Pd₂PrSi₂ (I4/mmm) was studied in r2SCAN, where its work of adhesion at the interface with Mg(0001) calculated with the r2SCAN functional equals 1.81 J/m^2, its interface energy γ_int with the (0001) face of magnesium from r²SCAN equals 0.15 J/m^2 and its wetting ratio Wad/2γ with Mg(0001) (r²SCAN) equals 1.483. Within r2SCAN, fluorite-type nickel disilicide is found to have a work of adhesion at the interface with Mg(0001) calculated with the r2SCAN functional of 1.61 J/m^2.